Calculations on hexagonal perovskite Ba3MgO9Sb2 with r²SCAN (remark: of the electrons alone, at long wavelengths) yield a birefringence of 0.0300.
Measurements on Al2O3 (R-3c) find a size of the birefringence of 0.008 (corundum, ruby and sapphire varieties). With r²SCAN, we obtain for α-Al2O3 (R-3c) (remark: on the structure from r²SCAN, of the electrons alone, at long wavelengths) a birefringence of 0.00876.
With r²SCAN, we obtain for orthorhombic GaLaO3 (Pnma, No. 62) (remark: of the electrons alone, at long wavelengths) a birefringence of 0.0347.
When CCaO3 (R-3c) is measured, the size of the birefringence is 0.172 (chalk pigment). With r²SCAN, we obtain for calcite CCaO3 (R-3c, No. 167) (remark: of the electrons alone, at long wavelengths) a birefringence of 0.170.